First-principles data

compound & functional & remark & total dielectric constant (electronic + ionic) \\
\hline
glassy (HfO₂)₀.₇₁₂(ZrO₂)₀.₂₄₁(Al₂O₃)₀.₀₄₇ & r²SCAN & a learned potential made the glass & 18.5 \\
amorphous Y70Zr18Ti12 oxide & r²SCAN & a learned potential made the glass & 20.0 \\
amorphous Ta80Hf14Al6 oxide & r²SCAN & a learned potential made the glass & 16.6 \\
glassy (Al₂O₃)₀.₃₅₁(TiO₂)₀.₃₃₈(SiO₂)₀.₃₁₁ & r²SCAN & a learned potential made the glass & 10.2 \\
glassy Si₀.₆₅Sr₀.₂₁Al₀.₁₄O₀.₈₆N₀.₅₇₃ & r²SCAN & a learned potential made the glass & 7.94 \\
glassy (Ta₂O₅)₀.₂₃₅(ZrO₂)₀.₃₉₅(HfO₂)₀.₃₇ & r²SCAN & a learned potential made the glass & 19.6 \\
amorphous Si90Zr10 oxynitride with 76% N & r²SCAN & a learned potential made the glass & 9.35 \\
glassy (GeO₂)₀.₅₇₁(ZrO₂)₀.₃₃(Al₂O₃)₀.₀₉₉ & r²SCAN & a learned potential made the glass & 10.9 \\
glassy Ge₃₃Se₃₄S₃₃ (at.%) & r²SCAN & a learned potential made the glass & 7.04 \\
glassy (TiO₂)₀.₄₄₄(HfO₂)₀.₃₈₆(La₂O₃)₀.₁₇ & r²SCAN & a learned potential made the glass & 23.9 \\
amorphous La50Hf29Zr21 oxide & r²SCAN & a learned potential made the glass & 23.8 \\
glassy (SiO₂)₀.₉₄₇(Y₂O₃)₀.₀₅₃ & r²SCAN & a learned potential made the glass & 5.09 \\
glassy Ge₃₄S₆₆ (at.%) & r²SCAN & a learned potential made the glass & 7.15 \\
glassy (Al₂O₃)₀.₄₂₉(SiO₂)₀.₃₈₆(CaO)₀.₁₈₆ & r²SCAN & a learned potential made the glass & 7.75 \\
glassy Sb₃₇P₁₅Se₂₆S₂₂ (at.%) & r²SCAN & a learned potential made the glass & 24.4 \\
glassy Si₀.₆₅La₀.₃₅O₀.₈₅₆N₀.₆₄₆ & r²SCAN & a learned potential made the glass & 15.0 \\
glassy Si₀.₆₃Al₀.₂₃Ca₀.₁₄O₁.₃₃₅N₀.₂₇₃ & r²SCAN & a learned potential made the glass & 6.82 \\
glassy Si₀.₆₅Al₀.₃₅O₀.₆₇₈N₀.₇₆₅ & r²SCAN & a learned potential made the glass & 8.01 \\
glassy (In₂O₃)₀.₈₁₈(MgO)₀.₁₈₂ & r²SCAN & a learned potential made the glass & 15.2 \\
amorphous Al34Hf33Ti33 oxide & r²SCAN & a learned potential made the glass & 18.7 \\
glassy (SiO₂)₀.₈₃₇(Y₂O₃)₀.₁₆₃ & r²SCAN & a learned potential made the glass & 7.26 \\
glassy (ZrO₂)₀.₇₈(MgO)₀.₂₂ & r²SCAN & a learned potential made the glass & 22.9 \\
glassy Si₀.₅₅Y₀.₂₈Al₀.₁₇O₁.₀₄₁N₀.₄₉ & r²SCAN & a learned potential made the glass & 10.3 \\
glassy (Ta₂O₅)₀.₅₁(Al₂O₃)₀.₄₉ & r²SCAN & a learned potential made the glass & 12.2 \\
glassy (SnO₂)₀.₆₀₄(In₂O₃)₀.₁₃₆(SiO₂)₀.₂₁₃(Al₂O₃)₀.₀₄₇ & r²SCAN & a learned potential made the glass & 12.8 \\
glassy (HfO₂)₀.₇₈₈(Al₂O₃)₀.₂₁₂ & r²SCAN & a learned potential made the glass & 15.3 \\
glassy (In₂O₃)₀.₆₁₃(WO₃)₀.₂₂₆(ZnO)₀.₁₆₁ & r²SCAN & a learned potential made the glass & 18.5 \\
glassy (Ga₂O₃)₀.₄₄₉(ZnO)₀.₅₅₁ & r²SCAN & a learned potential made the glass & 11.4 \\
glassy Ge₁₅As₃₅Te₅₀ (at.%) & r²SCAN & a learned potential made the glass & 21.6 \\
glassy Hf₀.₅₅Zr₀.₃₁Al₀.₁₄O₁.₂₁₉N₀.₄₇₄ & r²SCAN & a learned potential made the glass & 22.8 \\
amorphous As29Sb20Te51 & r²SCAN & a learned potential made the glass & 34.2 \\
glassy (SiO₂)₀.₈₈₉(Al₂O₃)₀.₁₁₁ & r²SCAN & a learned potential made the glass & 4.25 \\